DFT results

According to MN15, Zr2Zn2AgCu3Se8 (#5) has a median of the energy distribution of optical transitions of 6.579 eV.
At the revTPSS level, SnZn2Se2S2 (#3) shows a median of the energy distribution of optical transitions of 5.122 eV and an energy relative to the composition-weighted average of Zn2SnSe4 and Zn2SnS4 in their P-42m forms of 4.808 meV atom⁻¹.
At the evGW0@r2SCAN level, Cu2AlGaBr8 (C2) shows a median of the energy distribution of optical transitions of 9.877 eV.
According to r²SCAN, InY3Zn2Ge2N8 (#5) has a median of the energy distribution of optical transitions of 6.088 eV and an energy relative to the composition-weighted average of ZnY2GeN4 and ZnIn2GeN4 in their I-42m forms of -3.23 meV atom⁻¹.
According to r2SCANh, AlBiTaNbO8 (P2) has a median of the energy distribution of optical transitions of 8.005 eV.
At the HSE06+BSE level, BeHg3S4 (beryllium mercury sulfide) (#215) shows a median of the energy distribution of optical transitions of 4.180 eV.
At the r²SCAN level, Pd3Ti3GeSi2 (#44) shows a median of the energy distribution of optical transitions of 2.695 eV.
At the HSE06 level, AuAgS4 (gold silver sulfide) (#13) (remark: doubtful: two programs disagree under PBEsol) shows a median of the energy distribution of optical transitions of 4.310 eV.
At the PBEsol level, La3AgO6 (P2/m) shows a median of the energy distribution of optical transitions of 6.281 eV.
According to r²SCAN, Na2LiBiO4 (sodium lithium bismuth oxide) (#69) has a median of the energy distribution of optical transitions of 6.045 eV.
At the rev-vdW-DF2 level, GaAgP2Se5S (#1) shows a median of the energy distribution of optical transitions of 3.798 eV and an energy relative to the composition-weighted average of AgGaP2S6 and AgGaP2Se6 in their C2 forms of 1.898 meV atom⁻¹.
At the HSE06 level, SrGaNbO5 (strontium gallium niobium oxide) (#15) shows a median of the energy distribution of optical transitions of 10.11 eV.